Calculated properties

Within ωB97X-D3(BJ), the WOCl4 + AlH(CH3)2 → WH(O)Cl3 + Al(CH3)2Cl ligand-exchange transition state in the gas phase (step 2 of the 2-step path with 2S+1 = 1) is found to have a magnitude of the imaginary vibrational frequency of 86 1/cm and a net charge of the first reactant fragment from Hirshfeld population analysis of 0.03 e.
the activated complex through which SiH2Cl2 oxidatively adds to Co(CO)2(NO) in the gas phase to yield CoH(SiHCl2)(CO)2(NO) (singlet reaction channel) was studied in ωB97X-D3(BJ) (remark: spin-contaminated), where its magnitude of the imaginary vibrational frequency equals 27 1/cm, its net charge of the first reactant fragment from Hirshfeld population analysis equals 0.00 e and its magnitude of the net spin population on the first reactant's atoms equals 0.00.
Within ωB97X-D3(BJ), the activated complex of the bimolecular gas-phase abstraction in which ZrCl4 and CH3 react to form ZrCl3 and CH3Cl (on the doublet potential energy surface) is found to have a magnitude of the imaginary vibrational frequency of 594 1/cm, a d(Zr–C) of the additional bond between the reactants of 3.87 Å, a MBO of the extra Zr–C bond between the two reactants of 0.18, a net charge of the first reactant fragment from Hirshfeld population analysis of -0.10 e and a N_α − N_β on the first reactant fragment of 0.59.
Within ωB97X-D3(BJ), the activated complex through which SiH4 oxidatively adds to Co(CH2CHCH2)(CO)2 in the gas phase to yield CoH(CH2CHCH2)(SiH3)(CO)2 (singlet reaction channel) is found to have a magnitude of the imaginary vibrational frequency of 130 1/cm and a net charge of the first reactant fragment from Hirshfeld population analysis of 0.07 e.
Within ωB97X-D3(BJ), the transition state of the gas-phase ligand exchange WOCl4 + SiH3N(CH3)2 → WO(N(CH3)2)Cl3 + SiH3Cl (singlet reaction channel) is found to have a magnitude of the imaginary vibrational frequency of 194 1/cm and a net charge of the first reactant fragment from Hirshfeld population analysis of -0.01 e.
the transition state of the gas-phase ligand exchange WF6 + BH3 → WHF5 + BH2F (singlet path, step 1 of 2) was studied in ωB97X-D3(BJ), where its magnitude of the imaginary vibrational frequency equals 224 1/cm and its net charge of the first reactant fragment from Hirshfeld population analysis equals 0.17 e.
Within ωB97X-D3(BJ), the transition state of the gas-phase oxygen transfer Ru(PhEt) + N2O → RuO(PhEt) + N2 (triplet path, step 2 of 2; PhEt: ethylbenzene) is found to have a magnitude of the imaginary vibrational frequency of 618 1/cm, a d(Ru–N) of the additional bond between the reactants of 2.24 Å, a MBO of the extra Ru–N bond between the two reactants of 0.38, a net charge of the first reactant fragment from Hirshfeld population analysis of 0.36 e and a N_α − N_β on the first reactant fragment of 1.03.
Within ωB97X-D3(BJ), the TiI4 + Zn(C2H5)2 → Ti(C2H5)I3 + Zn(C2H5)I ligand-exchange transition state in the gas phase (singlet reaction channel) is found to have a magnitude of the imaginary vibrational frequency of 59 1/cm and a net charge of the first reactant fragment from Hirshfeld population analysis of 0.14 e.
the transition state of the gas-phase protolysis RhCl(CO)2 + (CH3)2NNH2 → Rh(CH3N(CH3)NH)(CO)2 + HCl (singlet path) was studied in ωB97X-D3(BJ), where its magnitude of the imaginary vibrational frequency equals 43 1/cm and its net charge of the first reactant fragment from Hirshfeld population analysis equals -0.35 e.
Within ωB97X-D3(BJ), the transition state of the gas-phase oxidative addition RhCl(CO) + HCl → RhHCl2(CO) (triplet path) is found to have a magnitude of the imaginary vibrational frequency of 696 1/cm, a net charge of the first reactant fragment from Hirshfeld population analysis of 0.13 e and a N_α − N_β on the first reactant fragment of 1.85.
the transition state of the gas-phase oxidative addition RhCl(PF3) + SiH2Cl2 → RhH(SiHCl2)Cl(PF3) (triplet path, step 2 of 2) was studied in ωB97X-D3(BJ), where its magnitude of the imaginary vibrational frequency equals 336 1/cm, its net charge of the first reactant fragment from Hirshfeld population analysis equals 0.09 e and its N_α − N_β on the first reactant fragment equals 1.61.
Within ωB97X-D3(BJ), the OsO4 + NH3 → OsO2(NH2O)(OH) addition transition state in the gas phase (singlet reaction channel) is found to have a magnitude of the imaginary vibrational frequency of 850 1/cm, a d(Os–N) of the additional bond between the reactants of 2.98 Å, a MBO of the extra Os–N bond between the two reactants of 0.23 and a net charge of the first reactant fragment from Hirshfeld population analysis of -0.34 e.
Within ωB97X-D3(BJ), the transition state of the gas-phase oxidative addition IrCp(CO) + H2O → IrHCp(OH)(CO) (via the spin-triplet route) is found to have a magnitude of the imaginary vibrational frequency of 115 1/cm, a net charge of the first reactant fragment from Hirshfeld population analysis of 0.14 e and a N_α − N_β on the first reactant fragment of 1.12.
the transition state of the gas-phase ligand exchange Cu(dmap)2 + SiH2Cl2 → Cu(dmap)Cl + SiH2ClOCH(CH2N(CH3)2)(CH3) (doublet path; dmap: 1-dimethylamino-2-propoxide) was studied in ωB97X-D3(BJ), where its magnitude of the imaginary vibrational frequency equals 91 1/cm, its net charge of the first reactant fragment from Hirshfeld population analysis equals 0.36 e and its N_α − N_β on the first reactant fragment equals 0.99.
Within ωB97X-D3(BJ), the HfCl4 + Zn(C2H5)2 → Hf(C2H5)Cl3 + Zn(C2H5)Cl ligand-exchange transition state in the gas phase (singlet reaction channel) is found to have a magnitude of the imaginary vibrational frequency of 38 1/cm, a d(Cl–Zn) of the additional bond between the reactants of 2.73 Å, a MBO of the extra Cl–Zn bond between the two reactants of 0.19 and a net charge of the first reactant fragment from Hirshfeld population analysis of -0.14 e.
Within ωB97X-D3(BJ), the transition state of the gas-phase reaction Hf(CH3)2Cp2 + Si(OH)2(OSiH3)2 → Hf(OSi(OH)(OSiH3)2)(CH3)2Cp + CpH (singlet path; second reactant: a molecular model of a geminal silanol; surface modeled: silica) is found to have a magnitude of the imaginary vibrational frequency of 1240 1/cm and a net charge of the first reactant fragment from Hirshfeld population analysis of 0.08 e.
the activated complex through which HI oxidatively adds to CuCl in the gas phase to yield CuHClI (via the spin-triplet route) was studied in ωB97X-D3(BJ), where its magnitude of the imaginary vibrational frequency equals 656 1/cm, its net charge of the first reactant fragment from Hirshfeld population analysis equals -0.10 e and its N_α − N_β on the first reactant fragment equals 1.70.
the transition state of the gas-phase reaction Hf(CH3)2Cp2 + SiH3OH → Hf(OSiH3)(CH3)2Cp + CpH (singlet path; second reactant: a molecular model of a lone silanol, in its smallest model; surface modeled: silica) was studied in ωB97X-D3(BJ), where its magnitude of the imaginary vibrational frequency equals 1220 1/cm and its net charge of the first reactant fragment from Hirshfeld population analysis equals 0.06 e.
the TS structure for the gas-phase reaction between HfI4 and Si(OCH3)(OSiH3)3 forming Hf(OSi(OSiH3)3)I3 with loss of CH3I (singlet path; second reactant: a molecular model of a methoxy group; surface modeled: silica) was studied in ωB97X-D3(BJ) (remark: another of the model's groups binds in the highest saddle, which may lie too low), where its magnitude of the imaginary vibrational frequency equals 588 1/cm, its d(Hf–O) of the additional bond between the reactants equals 2.33 Å, its MBO of the extra Hf–O bond between the two reactants equals 0.30 and its net charge of the first reactant fragment from Hirshfeld population analysis equals -0.16 e.
the transition state of the gas-phase reaction MoO2Br2 + Si(OCH3)(OSiH3)3 → MoO(OSi(OSiH3)3)(CH3O)Br2 (singlet path; second reactant: a molecular model of a methoxy group; surface modeled: silica) was studied in ωB97X-D3(BJ), where its magnitude of the imaginary vibrational frequency equals 68 1/cm and its net charge of the first reactant fragment from Hirshfeld population analysis equals 0.09 e.
the TS for the gas-phase reaction of SiCl3(CH2CH2CH3) with Si(OCH3)(OSiH3)3 to give SiCl2(OCH3)(CH2CH2CH3) and SiCl(OSiH3)3 (singlet path; second reactant: a molecular model of a methoxy group; surface modeled: silica) was studied in ωB97X-D3(BJ), where its magnitude of the imaginary vibrational frequency equals 89 1/cm and its net charge of the first reactant fragment from Hirshfeld population analysis equals -0.02 e.
Within ωB97X-D3(BJ), the transition state of the gas-phase abstraction Rh(EtCp)(chd) + H → Rh(cyclo[C(CH2CH2)CHCHCHCH])(chd) + H2 (doublet path; chd: 1,3-cyclohexadiene) is found to have a magnitude of the imaginary vibrational frequency of 1340 1/cm, a net charge of the first reactant fragment from Hirshfeld population analysis of 0.04 e and a N_α − N_β on the first reactant fragment of 0.62.
Within ωB97X-D3(BJ), the transition state of the gas-phase protolysis TiCl4 + N2H4 → Ti(NH2NH)Cl3 + HCl (singlet path) is found to have a magnitude of the imaginary vibrational frequency of 145 1/cm, a d(Cl–H) of the additional bond between the reactants of 2.15 Å, a MBO of the extra Cl–H bond between the two reactants of 0.18 and a net charge of the first reactant fragment from Hirshfeld population analysis of -0.38 e.
the transition state of the gas-phase reaction Ru(C2H5)Cp(CO) + Si(OH)3(Si(OH)3) → Ru(Si(OH)3)2(C2H5)Cp(CO) (singlet path; second reactant: a molecular model of an oxygen vacancy, which is an Si-Si bond; surface modeled: silica) was studied in ωB97X-D3(BJ), where its magnitude of the imaginary vibrational frequency equals 218 1/cm and its net charge of the first reactant fragment from Hirshfeld population analysis equals 0.12 e.
the TaF5 + SiCl4 → TaClF4 + SiCl3F ligand-exchange transition state in the gas phase (singlet reaction channel) was studied in ωB97X-D3(BJ), where its magnitude of the imaginary vibrational frequency equals 90 1/cm and its net charge of the first reactant fragment from Hirshfeld population analysis equals -0.01 e.
Within ωB97X-V, the transition state of the gas-phase ligand exchange RuCl4 + SiH3N(CH3)2 → Ru(N(CH3)2)Cl3 + SiH3Cl (singlet reaction channel) is found to have a magnitude of the imaginary vibrational frequency of 151 1/cm and a net charge of the first reactant fragment from Hirshfeld population analysis of -0.14 e.
Within ωB97X-D3(BJ), the first-order saddle point for formation of RuCl3 and HCl from RuCl4 and atomic H via gas-phase abstraction (quartet path) is found to have a magnitude of the imaginary vibrational frequency of 800 1/cm, a d(Ru–H) of the additional bond between the reactants of 1.60 Å, a MBO of the extra Ru–H bond between the two reactants of 0.65, a net charge of the first reactant fragment from Hirshfeld population analysis of -0.07 e and a N_α − N_β on the first reactant fragment of 3.02.
the MoF6 + BH3 → MoHF5 + BH2F ligand-exchange transition state in the gas phase (singlet reaction channel) was studied in ωB97X-D3(BJ), where its magnitude of the imaginary vibrational frequency equals 214 1/cm and its net charge of the first reactant fragment from Hirshfeld population analysis equals 0.18 e.
Within ωB97X-V, the TS for the gas-phase reaction of MoOF4 with Si(CH3)(OSiH3)3 to give MoO(CH3)F3 and SiF(OSiH3)3 (singlet path; second reactant: a molecular model of a methyl; surface modeled: a low-k organosilicate) (remark: another of the model's groups binds in the highest saddle, which may lie too low) is found to have a magnitude of the imaginary vibrational frequency of 185 1/cm, a d(Mo–H) of the additional bond between the reactants of 2.20 Å, a MBO of the extra Mo–H bond between the two reactants of 0.15 and a net charge of the first reactant fragment from Hirshfeld population analysis of 0.05 e.
the transition state of the gas-phase silylation Pt(MeCp)(CH3)3 + SiH4 → Pt(SiH3)(CH3)3 + MeCpH (singlet path; MeCpH: 1-methylcyclopentadiene) was studied in ωB97X-D3(BJ), where its magnitude of the imaginary vibrational frequency equals 1091 1/cm, its d(Pt–H) of the additional bond between the reactants equals 1.75 Å, its MBO of the extra Pt–H bond between the two reactants equals 0.31, its d(C–Si) of the additional bond between the reactants equals 4.52 Å, its MBO of the extra C–Si bond between the two reactants equals 0.13 and its net charge of the first reactant fragment from Hirshfeld population analysis equals 0.10 e.
Within ωB97X-D3(BJ), the transition state for the gas-phase protolysis reaction IrF6 + HI → IrF5I + HF (quartet path, step 2 of 2) is found to have a magnitude of the imaginary vibrational frequency of 124 1/cm, a net charge of the first reactant fragment from Hirshfeld population analysis of -0.26 e and a N_α − N_β on the first reactant fragment of 2.06.
Within ωB97X-D3(BJ), the transition state of the gas-phase oxidative addition MoCl4 + H2O → MoH(OH)Cl4 (triplet path) is found to have a magnitude of the imaginary vibrational frequency of 206 1/cm, a d(Cl–O) of the additional bond between the reactants of 2.48 Å, a MBO of the extra Cl–O bond between the two reactants of 0.19, a net charge of the first reactant fragment from Hirshfeld population analysis of -0.06 e and a N_α − N_β on the first reactant fragment of 1.22.